Ge5 Pt2 Y5 (#12) by r2SCAN meta-GGA -> mean imaginary dielectric constant ε₂ due to interband transitions at wavelengths of 800 to 2500 nm 32
As1 La4 N2 Te2 (#12) by r2SCAN+rVV10 -> elastic stiffness C46 0.5 GPa
Ag3 Ba1 Sr1 (#63) by r2SCAN meta-GGA -> magnitude of the Sr quadrupole coupling constant 2.72 MHz, highest ν_NQR(Sr) 0.427 MHz
Au2 La1 (#191) by r2SCAN meta-GGA -> electric field gradient Vzz at La 3.09 ×10²¹ V/m², EFG asymmetry parameter η at the La site 0.00, magnitude of the La quadrupole coupling constant 15.4 MHz, highest ν_NQR(La) 3.30 MHz